Compound, Symmetry, Case, Functional, Remark, in-plane (⊥ c) lattice thermal conductivity at room temperature [W m⁻¹ K⁻¹], observed
trigonal Se, #152, +3% [0001] uniaxial strain, r²SCAN+D3(BJ), doubtful, 1.086, "unstrained Se (gray (trigonal), P3121): thermal conductivity = 1.31 W/(m K) (in the basal plane, 298 K)"